Calculated properties

gaseous SiEt2Cl2⁺, doublet, cation of: dichlorodiethylsilane by ωB97X-D3(BJ) => highest Hirshfeld spin population on one ethyl ligand 0.64, Hirshfeld spin density on each chlorine atom 0.06
gaseous ZnEt2(PMe3)⁺, doublet, cation of: diethyl(trimethylphosphine)zinc by ωB97X-D3(BJ) => highest Hirshfeld spin population on one ethyl ligand 0.78, trimethylphosphine ligand spin population (Hirshfeld analysis) 0.04
gaseous ZnEt2(SMe2)⁺, doublet, cation of: (dimethyl sulfide)diethylzinc by ωB97X-D3(BJ) => highest Hirshfeld spin population on one ethyl ligand 0.74, Hirshfeld spin population on the dimethyl sulfide ligand 0.02
gaseous ZnEt2(OMe2)⁺, doublet, cation of: (dimethyl ether)diethylzinc by ωB97X-D3(BJ) => highest Hirshfeld spin population on one ethyl ligand 0.67, Hirshfeld spin population on the dimethyl ether ligand 0.01
gaseous ZnEt2(AsH3)⁺, doublet, cation of: (arsine)diethylzinc by ωB97X-D3(BJ) => highest Hirshfeld spin population on one ethyl ligand 0.72, Hirshfeld spin population on the arsine ligand 0.02